Computed values

Calculations on SnSi$_{3}$Ge$_{4}$ (Fmm2) with GFN1-xTB (tight binding) yield an excess enthalpy over a mechanical mixture of Pmma SnGe and Pmma SiGe of -5.580 meV/atom.